DFT results

[DD-RSH-CAM] Ag3SO4F (P-43m), -3.6% biaxial strain in (001), no Poisson relaxation: theoretical direct gap Eg,dir = 5.711 eV
[rSCAN] YbBO3 (R-3c) (remark: 4f levels left out): theoretical direct gap Eg,dir = 6.340 eV
[HSE06] Zn2HgS2Te (Cm): theoretical direct gap Eg,dir = 1.452 eV
[PBEsol] cesium lead iodide dibromide (Cmc2_1): theoretical direct gap Eg,dir = 2.704 eV
[PBEsol] CdPb5O6, nanosheet: theoretical direct gap Eg,dir = 2.357 eV
[GW (G0W0@HSE06)] C2H4N2O2 (P2_1/c): theoretical direct gap Eg,dir = 6.734 eV
[rev-vdW-DF2] C28H14Cl2N4 (P-1), +1.5% biaxial strain in the (001) plane (remark: doubtful: the gap is so narrow that the bands may be crossed or inverted): theoretical direct gap Eg,dir = 0.104 eV
[revPBE0] stannite-type Cu2CdSiTe4, (110) in-plane biaxial strain of -1.2%: theoretical direct gap Eg,dir = 1.948 eV
[GW (G0W0@r2SCAN)] Ge6Se5Te (C2/m), +1% uniaxial strain along [010], other dimensions held (remark: doubtful: the gap is so narrow that the bands may be crossed or inverted): theoretical direct gap Eg,dir = 0.093 eV
[SCAN] strontium indate (I4/mmm): theoretical direct gap Eg,dir = 1.403 eV; vs experimental value: SrIn2O4 (tunnel structure, Pnma): band gap = 3.6 eV
[HSE06+D3(BJ)] C12H16CdN2S8 (C2/m): theoretical direct gap Eg,dir = 2.377 eV
[HSE06] InScAl2N4 (I-4m2), same cell size and shape as YScAl2N4: theoretical direct gap Eg,dir = 2.785 eV, mh* (harmonic average over directions) = 0.412 m0